Relaxed structures from a DFT study of interstitial H in amorphous In-W-Zn oxide (In:W:Zn = 3:1:2)

They can include metastable forms and reference structures, such as a clean host or a free molecule. Learned potentials proposed many of the starting structures, and made any amorphous part.

A periodic cell (HIn30O95W10Zn20, charge -1), relaxed in HSE06:
156
Lattice="12.6122 0 0 0 12.6122 0 0 0 12.6122" pbc="T T T"
Zn 8.38 2.069 0.117
Zn 12.126 6.21 0.139
O 9.955 11.78 0.207
O 0.054 0.064 0.267
O 1.018 7.512 0.316
O 5.972 10.869 0.373
O 7.425 3.714 0.541
Zn 4.153 10.075 0.527
In 8.148 10.742 0.785
In 8.789 5.342 0.945
Zn 2.605 6.432 0.908
O 10.181 6.893 0.885
O 0.845 10.297 0.904
O 2.349 4.4 0.955
W 1.787 12.451 1.007
Zn 5.875 0.243 1.105
O 2.22 1.516 1.244
In 10.923 0.895 1.287
O 5.157 2.142 1.274
In 11.364 10.48 1.258
O 10.314 4.062 1.537
O 3.323 11.477 1.576
O 6.933 6.136 1.773
O 8.881 1.243 1.947
O 3.872 8.714 1.902
O 12.394 5.618 2.093
Zn 0.901 8.564 2.111
O 12.158 2.316 2.211
Zn 3.551 2.574 2.322
O 9.399 9.875 2.288
In 6.357 3.806 2.404
Zn 10.084 8 2.4
O 7.234 11.96 2.497
W 11.765 4.043 2.626
O 2.195 6.984 2.803
O 11.738 8.962 2.84
O 11.151 12.035 2.82
O 1.305 12.207 2.849
H 8.332 3.993 2.87
O 4.464 4.157 3.145
O 7.01 8.763 3.263
O 6.714 1.97 3.436
O 8.885 6.697 3.398
O 5.139 6.96 3.476
W 8.134 0.894 3.587
W 3.696 8.065 3.553
O 0.871 4.003 3.701
W 7.093 7.014 3.662
In 2.96 11.239 3.739
O 1.972 9.343 3.851
In 6.267 10.655 3.91
O 4.795 12.061 3.866
O 3.205 1.655 4.03
In 10.253 10.323 4.148
O 10.9 4.24 4.221
Zn 8.887 4.623 4.26
In 12.528 12.46 4.347
O 9.275 1.959 4.435
O 6.777 5.195 4.439
In 1.447 5.835 4.435
O 4.42 9.458 4.446
O 8.89 11.933 4.611
In 1.675 2.54 4.976
In 4.586 4.657 5.124
O 3.159 6.959 5.123
In 4.898 1.07 5.16
O 12.608 7.128 5.219
O 6.982 0.497 5.276
O 12.44 1.625 5.304
O 11.95 10.719 5.257
O 9.779 8.617 5.398
Zn 10.749 2.6 5.492
O 7.192 7.398 5.502
In 0.637 9.164 5.463
O 1.878 11.892 5.545
O 2.437 4.363 5.793
In 10.67 6.818 5.824
O 6.768 10.549 5.893
O 9.275 5.376 6.016
O 5.12 2.865 6.092
In 8.07 9.026 6.527
W 8.173 12.231 6.539
In 7.31 5.5 6.774
O 4.206 12.517 6.849
O 5.152 5.635 6.864
O 9.185 0.922 7.023
O 2.231 1.729 6.99
O 9.21 10.827 6.957
O 1.82 8.442 7.078
In 3.65 7.233 7.219
O 10.717 2.925 7.334
W 2.24 12.488 7.261
O 4.969 8.785 7.555
In 5.328 10.809 7.62
O 12.163 9.048 7.651
O 0.411 12.436 7.748
O 7.51 3.67 7.807
In 2.025 4.052 7.833
O 11.647 6.406 7.787
O 1.769 6.166 7.909
O 6.926 12.302 7.897
Zn 12.104 1.665 8.009
In 5.604 3.098 8.061
O 2.736 10.914 8.059
W 0.495 7.552 8.165
Zn 11.325 4.531 8.256
Zn 9.049 2.607 8.444
O 7.392 9.424 8.423
O 7.692 6.449 8.581
O 0.309 3.435 8.663
Zn 12.119 10.797 8.656
O 3.75 3.69 8.845
In 6.202 7.799 9.005
O 2.465 0.476 9.325
O 4.225 6.908 9.316
Zn 8.897 10.141 9.414
O 10.503 11.128 9.558
O 10.049 4.115 9.73
O 8.576 1.337 9.835
O 5.484 1.88 9.779
O 5.169 11.221 9.797
O 11.597 1.16 9.898
Zn 3.504 1.939 9.857
Zn 8.776 5.563 9.922
O 0.76 7.9 9.852
O 9.46 8.331 10.009
In 6.799 0.268 10.054
In 3.085 11.125 10.144
Zn 4.119 5.169 10.159
O 0.821 10.835 10.258
In 0.722 0.308 10.682
In 9.903 0.044 10.776
O 2.209 5.055 10.795
O 7.928 11.246 10.843
In 11.463 3.072 10.927
Zn 3.908 7.867 10.99
O 5.96 8.259 11.039
O 5.738 4.734 11.093
Zn 6.314 10.154 11.128
O 10.931 6.518 11.169
O 0.946 2.289 11.291
O 3.095 9.51 11.505
O 3.44 2.807 11.603
O 8.284 6.283 11.687
W 9.875 7.93 11.675
In 0.86 9.219 11.676
In 5.623 2.844 11.92
O 2.501 12.26 11.912
W 1.862 3.789 11.966
O 6.805 1.052 12.109
O 11.245 9.111 12.112
O 10.221 1.871 12.165
O 12.608 4.344 12.162
In 6.214 6.462 12.272
O 4.165 6.662 12.472
O 8.511 8.844 12.554

A periodic cell (HIn30O95W10Zn20, charge -1), relaxed in r2SCAN:
156
Lattice="12.6122 0 0 0 12.6122 0 0 0 12.6122" pbc="T T T"
Zn 8.382 2.112 0.127
Zn 12.184 6.235 0.165
O 9.997 11.888 0.167
O 5.982 10.914 0.333
O 0.071 0.088 0.368
O 1.045 7.544 0.431
O 7.369 3.762 0.537
In 8.171 10.753 0.548
O 10.262 6.838 0.643
Zn 4.21 10.078 0.593
In 8.772 5.396 0.742
Zn 2.666 6.484 0.848
O 2.409 4.442 1.028
O 0.944 10.352 0.956
Zn 5.836 0.238 1.051
W 1.831 12.446 1.092
In 11.434 10.604 1.157
In 10.909 0.982 1.338
O 5.068 2.132 1.26
O 7.125 6.606 1.338
O 2.177 1.557 1.351
O 10.049 4.083 1.699
O 3.406 11.486 1.666
O 3.848 8.567 1.775
Zn 9.977 8.203 1.908
O 8.813 1.272 1.95
O 9.346 10.034 2.136
O 12.259 5.594 2.162
Zn 0.898 8.599 2.192
In 6.161 3.7 2.301
Zn 3.477 2.53 2.441
O 11.937 2.407 2.462
O 7.123 12.037 2.549
O 11.647 8.995 2.674
W 11.492 4.149 2.822
O 2.255 6.826 2.811
O 11.178 12.053 2.8
O 1.371 12.188 2.946
O 7.018 8.827 2.966
O 9.145 6.986 3.237
O 4.375 4.13 3.253
O 5.262 6.815 3.252
W 7.286 7.056 3.304
O 7.368 5.019 3.362
W 3.803 7.855 3.437
O 6.631 2.007 3.498
W 8.024 0.863 3.564
O 1.966 9.209 3.842
In 2.962 11.079 3.821
In 6.256 10.569 3.903
O 0.515 4.053 4.034
In 10.222 10.262 4.03
O 4.752 11.971 4.093
O 3.17 1.729 4.202
O 10.491 4.659 4.305
O 4.482 9.284 4.338
O 9.149 2.153 4.394
In 12.519 12.39 4.382
In 1.446 5.833 4.533
O 8.97 12.015 4.562
Zn 8.464 4.018 4.651
In 10.538 6.797 4.994
In 1.521 2.52 5.1
O 3.376 6.703 5.063
O 7.2 7.189 5.103
O 12.573 7.164 5.125
O 11.883 10.642 5.229
O 6.984 0.449 5.296
In 4.871 1.041 5.323
In 4.438 4.528 5.259
O 9.697 8.65 5.328
O 12.321 1.507 5.442
In 0.631 9.158 5.554
O 1.837 11.777 5.624
Zn 10.501 2.098 5.73
O 2.364 4.314 5.909
O 6.918 10.453 5.854
O 5.246 2.833 6.252
H 10.149 4.794 6.349
W 8.256 12.144 6.509
In 7.585 5.382 6.625
In 8.073 8.809 6.65
O 10.091 5.676 6.75
O 9.403 0.81 6.892
O 5.291 5.482 6.924
O 1.983 8.363 6.916
O 2.183 1.699 7.049
O 9.204 10.714 7.022
O 4.187 12.458 6.968
In 3.801 7.176 7.138
W 2.197 12.439 7.329
O 10.656 3.01 7.379
O 5.031 8.8 7.414
In 5.449 10.814 7.637
O 7.771 7.055 7.836
O 12.438 9.137 7.799
O 0.373 12.469 7.834
O 7.034 12.379 7.865
In 1.933 4.126 7.986
O 2.06 6.208 7.976
Zn 12.103 1.729 8.059
In 5.625 3.501 8.183
O 2.627 10.873 8.172
Zn 11.222 4.766 8.323
W 0.813 7.649 8.339
O 7.621 4.069 8.45
O 12.121 6.476 8.383
O 7.237 9.689 8.54
Zn 9.158 2.67 8.59
O 0.194 3.497 8.772
Zn 12.149 10.817 8.76
O 3.699 3.787 8.948
In 6.239 7.873 8.934
O 4.362 6.922 9.286
O 2.473 0.513 9.394
Zn 8.886 10.244 9.374
O 10.49 11.212 9.542
O 8.579 1.378 9.837
Zn 3.531 1.992 9.815
O 5.515 2.006 9.763
O 10.072 4.129 9.83
O 9.57 8.421 9.78
O 5.178 11.367 9.794
O 11.614 1.209 9.94
In 6.785 0.346 10.025
Zn 8.326 5.048 9.96
O 1.379 8.071 9.979
In 3.104 11.194 10.213
Zn 4.05 5.281 10.318
O 0.829 10.906 10.37
In 9.938 0.123 10.793
In 0.733 0.349 10.757
O 2.123 5.072 10.836
In 11.538 3.145 10.931
O 5.878 4.775 10.922
Zn 3.841 7.96 10.852
O 7.939 11.32 10.915
O 11.266 6.677 11.019
O 5.955 8.366 10.974
Zn 6.278 10.242 11.028
O 0.956 2.303 11.393
O 8.365 6.284 11.381
W 10.039 7.942 11.414
O 3.463 2.862 11.61
O 3.19 9.585 11.572
In 0.941 9.243 11.742
In 5.621 2.889 11.851
O 11.342 9.198 11.99
O 2.565 12.324 12.004
O 6.805 1.105 12.113
W 1.867 3.811 12.054
In 6.242 6.592 12.071
O 10.229 1.983 12.208
O 4.12 6.553 12.205
O 0 4.36 12.295
O 8.696 8.83 12.413

A periodic cell (HIn30O95W10Zn20, charge -1), relaxed in HSE06:
156
Lattice="12.6122 0 0 0 12.6122 0 0 0 12.6122" pbc="T T T"
Zn 8.381 2.121 0.168
Zn 12.19 6.246 0.153
O 10.01 11.881 0.152
O 6.004 10.901 0.35
O 0.088 0.102 0.394
O 1.045 7.565 0.421
In 8.187 10.739 0.517
O 7.375 3.771 0.561
O 10.269 6.832 0.634
Zn 4.215 10.057 0.602
In 8.759 5.416 0.766
Zn 2.678 6.52 0.835
O 0.927 10.363 0.945
O 2.398 4.472 0.963
Zn 5.873 0.243 1.056
W 1.837 12.422 1.107
In 11.427 10.606 1.153
In 10.916 0.972 1.346
O 5.089 2.144 1.263
O 7.106 6.611 1.335
O 2.21 1.505 1.394
O 10.047 4.111 1.708
O 3.39 11.446 1.678
O 3.809 8.533 1.771
Zn 9.928 8.227 1.878
O 8.829 1.247 1.974
O 12.282 5.558 2.14
O 9.316 10.071 2.144
Zn 0.879 8.609 2.183
In 6.163 3.722 2.307
O 11.921 2.429 2.441
Zn 3.518 2.488 2.474
O 11.617 9.01 2.633
O 7.087 12.077 2.585
W 11.488 4.156 2.819
O 2.253 6.802 2.816
O 11.188 12.049 2.792
O 6.984 8.831 2.963
O 1.383 12.157 2.962
O 5.243 6.821 3.249
O 9.115 7.012 3.227
O 4.384 4.122 3.266
W 7.267 7.074 3.301
O 7.357 5.046 3.358
W 3.784 7.839 3.437
O 6.67 2.046 3.496
W 8.022 0.879 3.578
O 1.952 9.191 3.835
In 2.957 11.046 3.829
In 6.238 10.582 3.9
In 10.209 10.265 4.019
O 0.492 4.053 4.061
O 4.724 11.959 4.122
O 3.178 1.758 4.25
O 10.487 4.692 4.286
O 4.462 9.278 4.305
O 9.148 2.156 4.41
In 12.527 12.358 4.371
In 1.434 5.827 4.528
Zn 8.467 4.037 4.644
O 8.958 12.026 4.56
In 10.525 6.8 5.002
In 1.51 2.523 5.123
O 3.346 6.724 5.06
O 7.176 7.21 5.081
O 12.558 7.163 5.088
O 11.887 10.611 5.194
O 6.97 0.458 5.29
In 4.422 4.474 5.271
O 9.685 8.65 5.311
In 4.841 1.008 5.369
O 12.333 1.479 5.393
In 0.623 9.133 5.536
O 1.838 11.731 5.649
Zn 10.519 2.061 5.739
O 6.91 10.461 5.837
O 2.355 4.314 5.922
O 5.254 2.806 6.263
H 10.143 4.798 6.342
W 8.232 12.144 6.497
In 7.551 5.392 6.622
In 8.067 8.828 6.626
O 10.14 5.672 6.752
O 9.365 0.803 6.882
O 5.276 5.474 6.887
O 1.963 8.374 6.911
O 2.204 1.642 7.026
O 9.189 10.726 6.993
O 4.18 12.425 6.993
In 3.811 7.19 7.118
W 2.179 12.412 7.333
O 10.672 2.971 7.39
O 5.015 8.815 7.42
In 5.449 10.815 7.652
O 7.751 7.081 7.792
O 12.427 9.13 7.82
O 0.373 12.469 7.842
O 7.024 12.377 7.858
In 1.956 4.196 8.009
O 2.093 6.25 7.976
Zn 12.123 1.735 8.101
In 5.644 3.47 8.177
O 2.617 10.872 8.201
Zn 11.248 4.745 8.314
W 0.821 7.669 8.342
O 12.17 6.467 8.374
O 7.613 4.076 8.459
O 7.235 9.697 8.514
Zn 9.158 2.668 8.59
O 0.237 3.499 8.74
Zn 12.149 10.819 8.789
O 3.724 3.779 8.919
In 6.247 7.893 8.917
O 4.399 6.922 9.266
O 2.467 0.514 9.408
Zn 8.875 10.249 9.378
O 10.477 11.225 9.537
O 8.592 1.354 9.831
Zn 3.546 1.991 9.799
O 5.53 2.001 9.767
O 10.094 4.109 9.831
O 9.528 8.422 9.822
O 5.179 11.378 9.804
In 6.797 0.346 10.03
O 11.636 1.211 9.982
Zn 8.355 5.029 9.98
O 1.375 8.09 9.976
In 3.107 11.21 10.221
Zn 4.09 5.281 10.299
O 0.825 10.926 10.396
In 9.95 0.124 10.793
In 0.757 0.362 10.79
O 2.142 5.068 10.77
Zn 3.861 7.963 10.832
O 7.929 11.312 10.923
In 11.523 3.131 10.968
O 5.883 4.761 10.96
O 11.249 6.687 11.001
O 5.983 8.359 10.957
Zn 6.256 10.247 11.041
O 0.96 2.312 11.422
O 8.363 6.27 11.398
W 10.046 7.939 11.429
O 3.463 2.874 11.595
O 3.206 9.592 11.554
In 0.949 9.258 11.74
In 5.617 2.883 11.863
W 1.876 3.837 12.004
O 11.341 9.193 11.981
O 2.57 12.314 12.027
O 6.811 1.119 12.11
In 6.246 6.592 12.065
O 10.226 1.975 12.229
O 0.015 4.391 12.228
O 4.132 6.566 12.184
O 8.718 8.806 12.466

A periodic cell (HIn30O95W10Zn20, charge -1), relaxed in r2SCAN:
156
Lattice="12.6122 0 0 0 12.6122 0 0 0 12.6122" pbc="T T T"
Zn 8.344 2.141 0.103
Zn 12.195 6.272 0.086
O 9.983 11.836 0.208
O 5.983 10.879 0.319
O 0.074 0.072 0.405
O 1.097 7.525 0.361
O 7.418 3.814 0.577
Zn 4.2 10.077 0.57
O 10.319 6.874 0.72
In 8.189 10.681 0.714
In 8.847 5.424 0.886
Zn 2.727 6.487 0.857
O 0.921 10.308 0.904
Zn 5.892 0.229 1.024
O 2.456 4.466 0.959
W 1.829 12.435 1.125
In 11.447 10.569 1.209
In 10.879 0.929 1.346
O 5.1 2.19 1.273
O 2.226 1.521 1.413
O 7.093 6.523 1.428
O 3.843 8.54 1.746
O 3.386 11.444 1.687
O 8.772 1.186 1.813
O 11.998 2.522 2.128
O 12.175 5.587 2.142
Zn 1.073 8.628 2.055
O 9.594 9.835 2.137
O 9.847 4.158 2.234
In 6.162 3.778 2.318
Zn 10.396 7.963 2.268
Zn 3.525 2.531 2.474
O 7.207 11.942 2.481
O 11.161 12.06 2.839
W 11.699 4.098 2.929
O 2.292 6.801 2.857
O 7.099 8.858 3.02
O 11.93 8.936 2.954
O 1.326 12.126 2.955
O 4.373 4.152 3.307
O 5.258 6.87 3.331
O 9.118 6.872 3.258
O 6.854 2.098 3.44
W 7.322 7.084 3.374
W 3.808 7.909 3.446
W 8.134 0.833 3.512
O 7.21 5.057 3.606
O 2.047 9.232 3.787
O 0.766 4.012 3.883
In 6.309 10.604 3.947
In 3.002 11.146 3.86
Zn 8.85 4.013 3.972
In 10.191 10.258 4.115
O 4.818 12.027 4.07
O 3.236 1.675 4.204
O 9.502 1.807 4.182
O 4.508 9.362 4.298
In 12.504 12.435 4.438
O 10.839 4.258 4.59
In 1.527 5.827 4.633
O 8.877 11.854 4.566
In 0.351 8.97 5.033
O 12.461 6.939 5.138
O 7.057 0.527 5.248
In 1.659 2.506 5.171
O 3.362 6.857 5.181
O 7.215 7.238 5.183
In 4.93 1.061 5.347
In 4.607 4.645 5.289
O 11.879 10.686 5.29
O 12.387 1.63 5.362
O 9.78 8.617 5.372
O 1.884 11.904 5.611
Zn 10.562 2.43 5.706
H 7.356 3.112 5.729
In 10.43 6.542 5.708
O 8.198 3.608 5.784
O 2.492 4.335 5.92
O 6.894 10.486 5.916
O 5.414 2.86 6.208
W 8.298 12.212 6.503
In 7.804 5.532 6.658
In 8.151 8.881 6.67
O 9.463 0.87 6.802
O 5.639 5.436 6.906
O 1.482 8.577 6.859
O 4.222 12.486 6.982
O 2.274 1.724 7.1
O 9.218 10.779 7.072
In 3.389 7.557 7.2
W 2.235 12.463 7.336
O 4.871 8.909 7.424
O 10.743 3.01 7.493
In 5.496 10.879 7.662
O 1.775 6.327 7.798
O 0.393 12.521 7.825
O 7.06 12.476 7.847
O 7.856 7.166 7.937
In 2.004 4.285 8.018
O 11.717 6.441 7.962
O 11.927 9.158 8.016
Zn 12.153 1.728 8.115
In 5.764 3.587 8.161
W 0.373 7.736 8.208
O 2.643 10.892 8.175
Zn 11.372 4.631 8.44
O 7.761 4.185 8.48
O 7.177 9.712 8.541
Zn 9.183 2.708 8.618
Zn 12.101 10.955 8.748
O 0.344 3.473 8.818
In 6.131 7.861 8.809
O 3.799 3.867 8.877
O 4.212 6.972 9.198
O 2.508 0.538 9.416
Zn 8.849 10.292 9.372
O 10.449 11.274 9.561
Zn 3.592 2.043 9.692
O 5.57 2.076 9.712
O 1.017 8.006 9.848
O 9.543 8.499 9.845
O 5.199 11.394 9.82
O 8.59 1.437 9.879
O 10.146 4.135 9.914
In 6.793 0.381 10.018
O 11.641 1.204 10.005
Zn 8.431 5.099 10.031
In 3.132 11.215 10.22
Zn 4.118 5.322 10.296
O 0.825 10.927 10.335
O 2.171 5.083 10.735
In 9.903 0.128 10.846
In 0.778 0.363 10.792
O 5.929 4.821 10.918
Zn 3.896 7.965 10.869
O 5.952 8.331 10.893
O 7.941 11.373 10.899
In 11.546 3.101 11.034
O 11.187 6.706 10.994
Zn 6.357 10.213 11.019
O 0.961 2.3 11.507
O 3.477 2.873 11.535
O 8.428 6.302 11.484
W 9.963 7.966 11.468
O 3.139 9.558 11.534
In 0.882 9.231 11.643
In 5.616 2.935 11.844
W 1.903 3.847 11.989
O 2.561 12.301 12.028
O 6.759 1.146 12.089
In 6.317 6.628 12.103
O 11.299 9.182 12.068
O 0.049 4.439 12.22
O 4.179 6.554 12.201
O 10.211 1.996 12.256
O 8.564 8.833 12.403

A periodic cell (HIn30O95W10Zn20, charge -1), relaxed in HSE06:
156
Lattice="12.6122 0 0 0 12.6122 0 0 0 12.6122" pbc="T T T"
Zn 8.343 2.148 0.137
Zn 12.197 6.282 0.078
O 9.99 11.827 0.205
O 1.094 7.547 0.348
O 5.994 10.861 0.336
O 0.091 0.097 0.419
O 7.435 3.825 0.594
Zn 4.197 10.048 0.585
O 10.317 6.868 0.721
In 8.197 10.678 0.717
Zn 2.741 6.531 0.848
O 2.45 4.499 0.893
In 8.826 5.452 0.925
O 0.898 10.329 0.895
Zn 5.92 0.223 1.018
W 1.828 12.425 1.129
In 11.435 10.561 1.218
O 5.118 2.198 1.268
In 10.884 0.914 1.35
O 2.253 1.487 1.435
O 7.061 6.539 1.42
O 3.362 11.415 1.683
O 8.787 1.162 1.828
O 3.788 8.505 1.752
Zn 1.073 8.643 2.041
O 11.98 2.527 2.127
O 12.187 5.556 2.135
O 9.857 4.179 2.239
O 9.586 9.855 2.152
In 6.177 3.774 2.314
Zn 10.376 7.978 2.259
Zn 3.564 2.491 2.498
O 7.202 11.949 2.49
O 11.176 12.056 2.831
W 11.696 4.091 2.93
O 2.292 6.778 2.867
O 11.923 8.938 2.934
O 7.07 8.857 3.031
O 1.34 12.123 2.962
O 9.083 6.893 3.232
O 4.403 4.137 3.317
O 5.237 6.879 3.346
O 6.888 2.109 3.435
W 7.297 7.092 3.369
W 8.14 0.834 3.519
W 3.786 7.897 3.467
O 7.219 5.067 3.569
O 2.03 9.231 3.778
O 0.751 4.01 3.91
In 6.294 10.617 3.943
In 2.995 11.124 3.851
Zn 8.856 4.038 3.982
In 10.181 10.267 4.122
O 4.794 12.021 4.064
O 9.498 1.787 4.196
O 3.258 1.716 4.253
O 4.492 9.369 4.26
In 12.514 12.417 4.424
O 10.84 4.24 4.586
In 1.52 5.825 4.626
O 8.873 11.855 4.562
In 0.344 8.958 5.009
O 12.453 6.939 5.13
O 7.043 0.507 5.227
In 1.659 2.514 5.195
O 3.286 6.953 5.184
O 7.207 7.223 5.164
O 12.412 1.606 5.335
In 4.623 4.514 5.305
O 11.883 10.673 5.259
In 4.911 1.007 5.385
O 9.76 8.628 5.362
O 1.894 11.857 5.626
Zn 10.6 2.426 5.701
H 7.369 3.111 5.738
In 10.421 6.564 5.709
O 8.193 3.626 5.786
O 2.508 4.349 5.921
O 6.885 10.486 5.902
O 5.435 2.785 6.245
W 8.277 12.208 6.491
In 7.801 5.536 6.66
In 8.138 8.895 6.653
O 9.421 0.864 6.787
O 5.659 5.366 6.863
O 1.424 8.609 6.872
O 9.203 10.787 7.05
O 4.217 12.438 6.994
O 2.305 1.663 7.072
In 3.349 7.636 7.194
W 2.223 12.431 7.334
O 4.859 8.931 7.425
O 10.759 2.977 7.502
In 5.504 10.883 7.68
O 1.78 6.38 7.794
O 0.401 12.51 7.828
O 7.051 12.475 7.837
O 7.818 7.191 7.896
In 2.047 4.369 8.032
O 11.737 6.43 7.967
O 11.881 9.145 8.05
Zn 12.185 1.73 8.143
In 5.798 3.568 8.165
W 0.346 7.754 8.219
O 2.637 10.884 8.2
Zn 11.41 4.6 8.44
O 7.775 4.2 8.496
O 7.173 9.72 8.525
Zn 9.193 2.706 8.622
O 0.407 3.475 8.742
O 3.83 3.869 8.848
In 6.124 7.887 8.797
Zn 12.095 10.956 8.781
O 4.225 6.983 9.169
O 2.508 0.536 9.419
Zn 8.839 10.296 9.385
O 10.432 11.294 9.556
Zn 3.602 2.046 9.664
O 5.582 2.072 9.713
O 0.993 8.023 9.847
O 5.201 11.404 9.832
O 8.602 1.421 9.876
O 10.183 4.115 9.92
O 9.513 8.5 9.885
In 6.805 0.383 10.02
O 11.663 1.21 10.034
Zn 8.487 5.093 10.053
In 3.136 11.23 10.228
Zn 4.148 5.333 10.277
O 0.816 10.946 10.357
O 2.179 5.082 10.672
In 0.8 0.379 10.808
Zn 3.905 7.974 10.849
In 9.908 0.128 10.852
O 5.966 8.325 10.878
O 7.932 11.378 10.907
O 5.926 4.806 10.951
O 11.162 6.717 10.995
Zn 6.345 10.221 11.034
In 11.535 3.082 11.081
O 0.971 2.318 11.51
O 3.476 2.89 11.512
O 8.425 6.302 11.503
W 9.955 7.966 11.49
O 3.142 9.567 11.518
In 0.877 9.249 11.644
In 5.606 2.927 11.846
W 1.911 3.872 11.941
O 2.56 12.301 12.04
O 6.762 1.16 12.085
In 6.315 6.625 12.093
O 11.292 9.175 12.079
O 0.061 4.458 12.169
O 4.185 6.567 12.172
O 10.207 1.977 12.27
O 8.573 8.829 12.437

A periodic cell (In30O95W10Zn20), relaxed in r2SCAN:
155
Lattice="12.6122 0 0 0 12.6122 0 0 0 12.6122" pbc="T T T"
Zn 12.229 6.258 0.018
Zn 8.388 2.092 0.156
O 9.98 11.827 0.224
O 0.094 0.063 0.326
O 1.137 7.503 0.262
O 6.02 10.884 0.393
Zn 4.207 10.081 0.524
O 7.511 3.775 0.656
O 10.342 6.848 0.731
Zn 2.754 6.444 0.814
O 0.934 10.289 0.85
In 8.209 10.671 0.752
O 2.42 4.436 0.943
In 8.912 5.373 0.892
Zn 5.927 0.254 1.115
W 1.854 12.441 1.051
In 11.466 10.532 1.224
In 10.944 0.906 1.302
O 2.247 1.528 1.317
O 5.13 2.243 1.267
O 7.103 6.38 1.523
O 3.409 11.464 1.615
O 3.938 8.546 1.708
O 8.926 1.34 1.991
O 12.32 5.608 2.04
Zn 1.088 8.586 1.985
O 12.004 2.513 2.101
O 9.582 9.833 2.217
Zn 10.384 7.965 2.264
Zn 3.479 2.642 2.368
In 6.213 3.814 2.361
O 9.947 4.282 2.392
O 7.312 12.018 2.525
O 2.309 6.878 2.752
O 11.208 12.041 2.809
W 11.841 4.134 2.857
O 11.956 8.937 2.901
O 1.354 12.157 2.883
O 7.126 8.852 2.998
O 4.352 4.24 3.197
O 9.111 6.871 3.305
O 6.709 2.013 3.442
O 5.284 6.894 3.353
W 7.307 7.102 3.401
W 3.837 7.958 3.418
W 8.16 0.973 3.613
O 1.033 3.953 3.606
O 2.102 9.288 3.712
In 3.036 11.202 3.791
O 7.143 5.011 3.853
In 6.338 10.65 3.901
O 4.853 12.074 3.958
O 3.298 1.741 4.122
Zn 8.944 4.281 4.126
In 10.199 10.287 4.169
O 4.547 9.409 4.259
In 12.547 12.42 4.39
O 9.214 2.246 4.463
In 1.575 5.791 4.459
O 11.3 4.398 4.612
O 9.067 12.09 4.615
O 12.59 6.996 4.999
In 0.478 9.02 5
In 1.69 2.506 5.078
O 3.314 6.9 5.09
O 12.411 1.649 5.238
In 4.53 4.596 5.195
O 7.196 7.325 5.21
O 7.05 0.489 5.278
In 4.963 1.091 5.259
O 11.917 10.674 5.274
O 9.846 8.534 5.437
O 1.891 11.951 5.54
Zn 10.755 2.631 5.6
In 10.659 6.585 5.595
O 2.435 4.345 5.876
O 9.212 5.173 5.862
O 6.949 10.484 5.858
O 5.378 2.899 6.163
W 8.291 12.242 6.543
In 7.388 5.603 6.659
In 8.165 8.886 6.68
O 1.571 8.52 6.837
O 5.299 5.545 6.873
O 4.221 12.514 6.905
O 9.312 0.957 7.017
O 9.272 10.8 6.991
O 2.234 1.77 7.065
In 3.534 7.341 7.187
W 2.238 12.495 7.287
O 10.76 3.005 7.429
O 4.865 8.876 7.456
In 5.467 10.861 7.617
O 11.662 6.431 7.663
O 1.797 6.273 7.812
O 0.384 12.524 7.758
O 7.822 7.149 7.93
O 11.965 9.141 7.894
O 7.016 12.412 7.867
In 1.971 4.21 7.984
Zn 12.139 1.732 8.089
In 5.664 3.417 8.146
W 0.399 7.706 8.088
O 2.646 10.913 8.092
O 7.626 4.102 8.297
Zn 11.278 4.668 8.376
Zn 9.152 2.627 8.508
O 7.216 9.725 8.495
Zn 12.081 10.935 8.674
O 0.266 3.522 8.834
O 3.761 3.816 8.899
In 6.163 7.933 8.885
O 4.291 6.925 9.248
O 2.492 0.516 9.356
Zn 8.851 10.279 9.403
O 10.457 11.253 9.555
Zn 3.542 2.003 9.783
O 5.529 1.998 9.759
O 10.03 4.108 9.821
O 0.931 7.971 9.761
O 5.192 11.338 9.81
O 8.56 1.434 9.876
O 9.496 8.476 9.869
In 6.79 0.338 10.04
O 11.62 1.189 9.957
Zn 8.238 4.945 10.031
In 3.113 11.17 10.155
Zn 4.178 5.258 10.306
O 0.825 10.892 10.261
In 0.753 0.33 10.74
O 2.188 5.091 10.74
In 9.893 0.123 10.832
In 11.521 3.11 10.921
O 6.071 4.757 10.889
Zn 3.925 7.914 10.907
O 7.944 11.342 10.91
O 11.16 6.668 10.971
O 5.981 8.336 10.967
Zn 6.331 10.232 11.095
O 1.002 2.29 11.381
O 8.43 6.24 11.493
W 9.949 7.928 11.48
O 3.146 9.525 11.494
O 3.512 2.901 11.552
In 0.869 9.21 11.584
In 5.653 2.898 11.87
O 2.566 12.284 11.949
W 1.885 3.833 11.955
O 6.813 1.113 12.143
In 6.377 6.601 12.141
O 11.284 9.149 12.066
O 10.231 1.978 12.224
O 0.018 4.394 12.164
O 4.252 6.454 12.192
O 8.572 8.785 12.471
